According to r2SCAN with half a core hole, an O atom (of a hydroxyl; neighbours Ga at 1.92 Å (which has 4 O), Zn at 1.96 Å (4 O), Zn at 2.39 Å (5 O); H at 0.974 Å; 0.97 Å from the defect) at interstitial H (charge +1; as a hydroxyl; nearest metals Zn at 2.3 Å, Ga at 2.4 Å, Zn at 2.8 Å, Zn at 2.9 Å and Zn at 3.1 Å) in low-density amorphous structure of InGaZnO₄ at 5.53 grams per cubic centimetre (1 eV smearing, energy calibration from the experimental ZnO peak position) (remark: not checked against measurements; a learned potential made the glass) has a σ_peak (O K-edge absorption, 1st of 2 peaks) of 1.19 Mb and an O K-edge absorption cross section at the 2nd of 2 peaks of 1.33 Mb.